Simulation summary

Q: What does DFT-PBE give for VHfTaC₃ (P3m1, trigonal) (+0.5% biaxial strain in the (0001) plane)?
A: The out-of-plane strain normal to (0001) is -0.312 %.

Q: What does DFT (LDA) give for nickel dioxide (P6₃/mmc, hexagonal)?
A: The relative energy E_rel (reference: I4/m structure) is -10.83 meV atom⁻¹.